Computed values

[r2SCAN] Zr4AuZnC2 [P-6m2]: mean Bader charge (Zr) = 1.68 e, mean Bader charge (Au) = -1.30 e, mean Bader charge (Zn) = -1.05 e, mean Bader charge (C) = -2.17 e
[r2SCAN] Rb2K3NpO6 [C2/m]: volume = 19 Å³/atom